| Formula | Space group | Case | Theory | Result |
|---|---|---|---|---|
| Y₄Si₂O₇S₃ | I4₁/amd | Cr at the Y position (Cr_Y), Wyckoff position 16g (0.17, 0.42, 0.88), chemical potential limit giving the lowest defect formation energy | r²SCAN with HSE06 band edges | defect formation energy of the +1 charge state for EF at the valence band edge 1.57 eV; defect formation energy of the 0 charge state for EF at the valence band edge 2.23 eV; defect formation energy of the -1 charge state for EF at the valence band edge 4.08 eV; defect formation energy of the -2 charge state for EF at the valence band edge 7.51 eV |
| Nb2Be17 | R-3m | (0001) surface, ending in Nb2Be6 over Be | r2SCAN meta-GGA | WF 5.03 eV |